Within r2SCAN molecular dynamics, the recoil ejection of Br from the surface of aminated monoclinic HfO2(001), with 3.8 bridging NH2 and 3.8 bridging OH per nm², then modified (NH2 replaced by Br: 0.9 per nm²) (bromine at a depth of 0.19 Å from the slab's highest atom, attached through 1 Br–Hf bond, recoiling perpendicularly outward, 0 K, 1.06 nm² cell) (remark: not checked against measurements; it probably comes clear as an ion, and the cost of making it neutral is counted) is found to have a critical recoil energy of 5.82 eV and a threshold recoil energy / frozen-atom removal energy of 1.16.